Computed values

We ran harmonic transition-state theory on r2SCAN+rVV10//rev-vdW-DF2 on H–Si bond scission in adsorbed SiH to give adatoms on oxygen-precovered Mo(110) (10.7 O atoms/nm²) (A = 1.12 nm²) (remark: the same calculation in rev-vdW-DF2 missed its lab check on clean surfaces' barriers; the layer has a lower arrangement that the search missed; the barrier may be far too high, as the path may not begin at the reactant's lowest pose; the layer rearranges into a higher form than its reference, and a lower one may exist; the saddle is mainly another motion than the bond's breaking) and found that its log10 k_fwd (s⁻¹) at 200 °C is 7.1, its log10 k_fwd (s⁻¹) at 300 °C is 8.2 and its log10 k_fwd (s⁻¹) at 400 °C is 8.9.
When the step in which adsorbed CH2C(C)C and adsorbed O react to give adsorbed CHC(C)C and adsorbed OH on Ru(10-15) is calculated with harmonic transition-state theory on RPBE//rev-vdW-DF2, the base-10 logarithm of the per-site forward rate constant in s⁻¹ at 200 °C and unit coverages is -7.7, the base-10 logarithm of the per-site forward rate constant in s⁻¹ at 300 °C and unit coverages is -4.1, the base-10 logarithm of the per-site forward rate constant in s⁻¹ at 400 °C and unit coverages is -1.5 and the common logarithm of the rate constant of the back reaction in s⁻¹ per site, at 300 °C and unit coverages is 4.0.